First-principles data

The initial uptake of tricarbonyl(trimethylenemethane)ruthenium after the inhibitor pentanenitrile (100 Pa; a full layer wherever it stays) on clean Ru(0001) vs. amorphous SiO2 with 4.1 OH/nm² (precursor pressure at the surface 10 Pa) was studied in transition-state theory on rev-vdW-DF2//r2SCAN+rVV10 (no better than guessing on published processes) (remark: this method missed its lab check on sticking probabilities; first steps on ideal surfaces, not a film's selectivity; one patch of a glass that a learned potential made; the reference surface relaxed to a lower form; the slab has a lower form; this approach missed its lab check on selectivity; uptake on Ru(0001) is rough), where its log10 of the uptake rate ratio of Ru(0001) to SiO2 at 150 °C equals -3.1.